Compound & System & Theory & Remark & Electron-impact ionisation rate coefficient for Maxwellian electrons at kT = 2 eV [m³/s] & Electron-impact ionisation rate coefficient for Maxwellian electrons at kT = 3 eV [m³/s] & Electron-impact ionisation rate coefficient for Maxwellian electrons at kT = 5 eV [m³/s] & Electron-impact ionisation rate coefficient for Maxwellian electrons at kT = 10 eV [m³/s] \\
\hline
gaseous V(NH2)3 & name: triamidovanadium & binary-encounter-Bethe (BEB) theory on Hartree-Fock orbitals with an ωB97M-V threshold & not checked against measurements; Hartree-Fock's electronic state may differ from DFT's & 4.8e-16 & 3.1e-15 & 1.7e-14 & 8.3e-14 \\
gaseous BH2Br & name: bromoborane & binary-encounter-Bethe (BEB) theory on Hartree-Fock orbitals with an ωB97M-V threshold & not checked against measurements & 1.5e-16 & 1.4e-15 & 9.5e-15 & 4.9e-14 \\
gaseous NbO(OH) & name: hydroxooxoniobium & binary-encounter-Bethe (BEB) theory on Hartree-Fock orbitals with an ωB97M-V threshold & not checked against measurements; Hartree-Fock's electronic state may differ from DFT's & 4.9e-16 & 2.7e-15 & 1.3e-14 & 5.8e-14 \\
gaseous BF3(NCMe) & name: (acetonitrile)trifluoroboron & binary-encounter-Bethe (BEB) theory on Hartree-Fock orbitals with an ωB97M-V threshold & not checked against measurements; its ionization threshold is unsure & 3.4e-17 & 5e-16 & 5.4e-15 & 4.2e-14 \\
gaseous Ag(C2H4) & name: (ethylene)silver & binary-encounter-Bethe (BEB) theory on Hartree-Fock orbitals with an ωB97M-V threshold & not checked against measurements; Hartree-Fock's electronic state may differ from DFT's & 1.6e-15 & 6.4e-15 & 2.4e-14 & 9e-14 \\
gaseous WF5(OEt) & name: ethoxopentafluorotungsten & binary-encounter-Bethe (BEB) theory on Hartree-Fock orbitals with an ωB97M-V threshold & not checked against measurements; Hartree-Fock's electronic state may differ from DFT's & 4.2e-17 & 6e-16 & 6.7e-15 & 5.5e-14 \\
gaseous WF2Cl & name: chlorodifluorotungsten & binary-encounter-Bethe (BEB) theory on Hartree-Fock orbitals with an ωB97M-V threshold & not checked against measurements; Hartree-Fock's electronic state may differ from DFT's & 1.7e-16 & 1.4e-15 & 9.7e-15 & 5.4e-14 \\
gaseous TiI4 & name: titanium tetraiodide & binary-encounter-Bethe (BEB) theory on Hartree-Fock orbitals with an ωB97M-V threshold & not checked against measurements; Hartree-Fock's electronic state may differ from DFT's & 1.2e-15 & 8.7e-15 & 4.8e-14 & 2.1e-13 \\
gaseous Ga(OMe) & name: methoxogallium & binary-encounter-Bethe (BEB) theory on Hartree-Fock orbitals with an ωB97M-V threshold & not checked against measurements & 2.6e-16 & 1.9e-15 & 1.1e-14 & 5.3e-14 \\
gaseous Se(vinyl)2 & name: divinylselenium & binary-encounter-Bethe (BEB) theory on Hartree-Fock orbitals with an ωB97M-V threshold & not checked against measurements & 6.9e-16 & 4.3e-15 & 2.3e-14 & 1.1e-13 \\
gaseous SbO2F & name: fluorodioxoantimony & binary-encounter-Bethe (BEB) theory on Hartree-Fock orbitals with an ωB97M-V threshold & not checked against measurements & 4.4e-17 & 5.6e-16 & 5.1e-15 & 3.4e-14 \\
gaseous ZrCl3(OSiMe3) & name: trichloro(trimethylsiloxo)zirconium & binary-encounter-Bethe (BEB) theory on Hartree-Fock orbitals with an ωB97M-V threshold & not checked against measurements; Hartree-Fock's electronic state may differ from DFT's & 3.3e-16 & 3.5e-15 & 2.7e-14 & 1.6e-13 \\
gaseous Ir(CO)2(NO) & name: dicarbonyl(nitrosyl)iridium & binary-encounter-Bethe (BEB) theory on Hartree-Fock orbitals with an ωB97M-V threshold & not checked against measurements; Hartree-Fock's electronic state may differ from DFT's & 3.8e-16 & 2.7e-15 & 1.6e-14 & 8.3e-14 \\
gaseous BH2(CF3) & name: (trifluoromethyl)borane & binary-encounter-Bethe (BEB) theory on Hartree-Fock orbitals with an ωB97M-V threshold & not checked against measurements & 2.2e-17 & 3.2e-16 & 3.4e-15 & 2.7e-14 \\
gaseous TeCl(OiPr) & name: chloro(isopropoxo)tellurium & binary-encounter-Bethe (BEB) theory on Hartree-Fock orbitals with an ωB97M-V threshold & not checked against measurements & 6e-16 & 4e-15 & 2.4e-14 & 1.2e-13 \\
gaseous MgS & name: magnesium monosulfide & binary-encounter-Bethe (BEB) theory on Hartree-Fock orbitals with an ωB97M-V threshold & not checked against measurements & 1.9e-15 & 9.5e-15 & 3.8e-14 & 1.2e-13 \\
gaseous SiH2Et & name: ethyldihydridosilicon & binary-encounter-Bethe (BEB) theory on Hartree-Fock orbitals with an ωB97M-V threshold & not checked against measurements & 4.4e-16 & 2.7e-15 & 1.5e-14 & 7.4e-14 \\
gaseous YH(OEt)2 & name: diethoxohydridoyttrium & binary-encounter-Bethe (BEB) theory on Hartree-Fock orbitals with an ωB97M-V threshold & not checked against measurements; Hartree-Fock's electronic state may differ from DFT's & 5.1e-16 & 3.8e-15 & 2.4e-14 & 1.2e-13 \\
gaseous BCl2(NEt2) & name: dichloro(diethylamino)borane & binary-encounter-Bethe (BEB) theory on Hartree-Fock orbitals with an ωB97M-V threshold & not checked against measurements & 3.2e-16 & 2.9e-15 & 2.2e-14 & 1.3e-13 \\
gaseous Sb(SiH3)3 & name: tris(silyl)antimony & binary-encounter-Bethe (BEB) theory on Hartree-Fock orbitals with an ωB97M-V threshold & not checked against measurements & 8.1e-16 & 5.8e-15 & 3.3e-14 & 1.5e-13 \\
gaseous RuF2Cl2 & name: dichlorodifluororuthenium & binary-encounter-Bethe (BEB) theory on Hartree-Fock orbitals with an ωB97M-V threshold & not checked against measurements; Hartree-Fock's electronic state may differ from DFT's; a ground state's spin is unsure & 9e-17 & 1.1e-15 & 9.2e-15 & 6e-14 \\
gaseous Rh(chd) & name: (1,3-cyclohexadiene)rhodium & binary-encounter-Bethe (BEB) theory on Hartree-Fock orbitals with an ωB97M-V threshold & not checked against measurements; Hartree-Fock's electronic state may differ from DFT's & 1.6e-15 & 7.9e-15 & 3.7e-14 & 1.6e-13 \\
gaseous S3 & name: trisulfur & binary-encounter-Bethe (BEB) theory on Hartree-Fock orbitals with an ωB97M-V threshold & not checked against measurements & 4.3e-16 & 3.2e-15 & 1.8e-14 & 8.5e-14 \\
gaseous MoCl2(OMe) & name: dichloro(methoxo)molybdenum & binary-encounter-Bethe (BEB) theory on Hartree-Fock orbitals with an ωB97M-V threshold & not checked against measurements; Hartree-Fock's electronic state may differ from DFT's & 2.7e-16 & 2.4e-15 & 1.7e-14 & 9.4e-14 \\